Computed values

gas-phase oxidative addition Ir(hfac)(CO) + N2H4 → Ir(hfac)(NH2)2(CO), hfac: hexafluoroacetylacetonate by ωB97X-D3(BJ) (remark: spin-contaminated) -> entropy of activation at 298 K and 1 bar (singlet pathway, from separated reactants) -170.2 J/(mol K), ZPVE term in the enthalpy barrier for the singlet channel with respect to infinitely separated reactants -4.6 kJ/mol
polar Pca2₁ HfO₂ with cation-site fractions of 3.12% La and 3.12% V, fully relaxed, one Hf₃₀LaVO₆₄ special quasirandom structure (SQS), single-domain, x_1 along the long axis and x_3 along P, with P referenced to fluorite by PBEsol (remark: not checked against measurements) -> piezo coefficient d33 -2.3 pm/V, piezo coefficient d31 -7.6 pm/V, piezo coefficient d32 -1.9 pm/V, piezo coefficient d15 -5.4 pm/V, piezo coefficient d24 8.5 pm/V, effective piezoelectric coefficient d33,f of a clamped film along c -4.76 pm/V
hydroxylated (0001) slab of wurtzite ZnO (bridging OH: 5.6 nm⁻²), surface O atom (bonded to 2 H and Zn; donating an H bond to O; 0.6 Å above the adsorbate-free surface's top heavy atom) beside intact adsorbed BCl3, adsorbate coverage of 0.92 per nm² by r2SCAN on r2SCAN+rVV10 geometries (remark: the slab has an unscreened polarization field; at best metastable, as a reacted form is lower; a bond of the surface opens) -> net Bader charge of the oxygen atom in the ground state -1.28 e, Q_Bader of O (final state, incl. core-hole charge) -0.80 e
CO-precovered Ir(111) (5.6 CO per nm²) with adsorbed Ir(CH₂CHCH₂)(CO)₃, surface cell area 1.61 nm² by RPBE//rev-vdW-DF2 (remark: the same calculation in rev-vdW-DF2 missed its lab check on clean surfaces; a bond is so stretched that an adsorbate may be little more than its pieces; a ligand is bound by another atom than usual; an adsorbed state may be short-lived) -> binding energy to the surface (negative if bound) -0.48 eV
ZB indium phosphide, Be incorporated on the In sublattice next to N incorporated on the P sublattice, lowest formation energy configuration for each q by HSE06 (remark: the pair may not be bound) -> minimum principal component of the elastic dipole tensor, charge state -1, Fermi level at the valence band maximum (positive for expansion) -24.2 eV, second-largest principal value of the elastic dipole tensor Pij at q = -1 with the Fermi level at the valence band edge (positive sign for expansion) -20.9 eV, P_max(q = -1, EF = E_VBM), largest eigenvalue of the elastic dipole tensor (positive = expansion) -20.9 eV
wet-etch step in which aqueous HF₂⁻ and NH₄⁺ together break the Si-O bond of the SiO₂ model Si(OSiH₃)₃-OSiH₃, with 3 extra water molecules treated explicitly, 1 mol L⁻¹ preassembled etchant, via an associative pathway by ωB97M-V/C-PCM//B3LYP-D4 (remark: this method missed its lab check) -> activation free energy at 25 °C (largest rise from the reactants or any earlier minimum) 69.2 kJ/mol, log10 k (Eyring, per bond, k in s⁻¹, 25 °C, 1 M preassociated etchant) 0.7
pristine m-ZrO₂(001), ordered monolayer of the phosphonic acid C8H19O3P (R-PO(OH)2 → RPO3H* + H*, R = octyl, H* on a surface anion), surface density 3.73 molecules per nm², 1 in each cell by BEEF-vdW on rev-vdW-DF2 geometries (remark: not checked against measurements; the surface may rebuild to a lower form) -> grafting energy per molecule from the vapour onto the ungrafted surface (favourable when negative) -2.83 eV
GaN(10-10), with one NH2 on each top Ga and one H on each top N, band of the N-H stretch of hydrogen-bonded NH2 bonded to Ga (one mode per cell) at the reacting site after the step N-H* + HfCl4 → N-HfCl3* + HCl, 1.0 nm² cell by rev-vdW-DF2 (remark: the product may have lower forms) -> bond length averaged over the stretching bonds 1.039 angstrom
β-Si₃N₄(0001) slab capped with 6.0 OH/nm² and 6.0 NH/nm², etch step (*N)2(*NH)SiF + HF(g) → (*N)2SiF2···*NH2 (HF adding across the Si-N back bond (to *NH), with a neighbouring group of the surface as the proton's relay), 1.50 nm² surface cell by RPBE//r2SCAN+rVV10 (remark: not checked against measurements; the surface is metastable, as it has a lower form) -> ΔE_ads prior to reaction (< 0 when bound) -0.30 eV
P substituting for the Si atom at a dangling-bond site (three Si back bonds) near the HfSiO₄/Si(001) interface, depth 0.6 Å in the Si, lower (001) face against HfSiO₄, interface 2 by r2SCAN (remark: one site in one model; shallow levels aren't counted) -> stable charge state throughout the Si band gap 0.00 e
Sr single atom on defective free-standing 1H-MoTe₂ monolayer with one missing Mo atom by RPBE on r2SCAN+rVV10 geometries (remark: the same calculation in r2SCAN+rVV10 missed its lab check) -> binding energy at the most stable site, relative to the free atom (positive = bound) 3.06 eV, saddle-point energy for permeation relative to the free atom -0.90 eV, energy at the most stable site relative to an adatom on the pristine sheet -2.64 eV, energy of the penetration transition state referenced to the adatom on the pristine sheet -0.48 eV
γ-InSe (R3m) with Cl on 6.25% of the Se sites (1.1×10²¹ cm⁻³), bulk layered crystal, periodic array of neutral dopants, site beside 3 In (in its layer's upper half, along z), at the undoped r2SCAN+rVV10 lattice, no spin-orbit coupling by r2SCAN on r2SCAN+rVV10 geometries (remark: not checked against measurements) -> εF − εc for rigid undoped-host bands at matched electron concentration 0.857 eV, DOS(EF) of the pristine host under equivalent rigid-band electron doping 7.6e+21 per eV per cm³
the gas-phase protolysis NiH(tmeda)Cl + H2 → NiH2(tmeda) + HCl, tmeda: tetramethylethylenediamine by PW6B95-D3(BJ)//ωB97X-D3(BJ) (remark: the same calculation in ωB97M-V missed its lab check on activation energies; the saddle lies below the separated products; a ground state's spin is unsure) -> enthalpy of activation at 298 K (singlet pathway, from separated reactants) 90.1 kJ/mol
BaSnO3 (space group Pm-3m), cubic perovskite structure, in tension along [100], other stresses relaxed by r2SCAN (remark: past the first instability in r2SCAN) -> minimum phonon frequency over q-points commensurate with a small supercell at a tensile strain of 7.5% (excluding acoustic modes at Γ, imaginary given as negative) -2.24 THz, minimum phonon frequency over q-points commensurate with a small supercell at a tensile strain of 10% (excluding acoustic modes at Γ, imaginary given as negative) -4.02 THz, minimum phonon frequency over q-points commensurate with a small supercell at a tensile strain of 17.5% (excluding acoustic modes at Γ, imaginary given as negative) -8.08 THz
a regular Si atom (as a self-trapping site) near the interface of SiO2 on the polar faces of 4H-SiC (model 3), 2.6 Å into the amorphous SiO2 from interface 1, the Si face, (0001), of 4H-SiC against SiO2, at a site bonded to 4 O by HSE06 (remark: one site in one model; one charge is only metastable; this method missed its lab check) -> vertical charge transition level (charge -1 to 0) above the valence-band maximum of 4H-SiC 2.23 eV, structural relaxation energy after vertical charging, q = -1 to q = 0 2.62 eV, configuration coordinate displacement ΔQ for the 0/-1 transition 6.5 amu^½ Å
vitreous Zn₂SiO₄, reaction Zn-O + H2 → Zn-H + H-O of one molecule with one Zn-O bond, lowest located in a site search for this bond type by r2SCAN on r2SCAN+rVV10 geometries (remark: the same calculation in r2SCAN+rVV10 missed its lab check on reaction energies; a learned potential made the glass; the search is unsure in glasses with a metal; reducing the cations instead may be far more favourable) -> ΔEr with respect to the isolated gas molecule and the empty glass host (exothermic if < 0) -0.53 eV